| compound | case | theory | remark | migration energy of the Cl–vacancy pair on Mo sites along [-111] [eV] | migration energy of the Cl–vacancy pair on Mo sites along [1-12] [eV] | Cl interstitial(cy) migration barrier along [-111] [eV] | Cl interstitial(cy) migration barrier along [1-12] [eV] |
|---|---|---|---|---|---|---|---|
| Cl diffusion along the coincidence interface of Mo(110) with N-terminated WC-type TaN(0001) | coincidence-site match of 15:14 surface cells, θ = 0.4°, TaN strain 1.4%, -0.7% | PBEsol | the same calculation in r2SCAN missed its lab check; an idealized interface | 3.64 | 2.10 | 2.59 | 1.74 |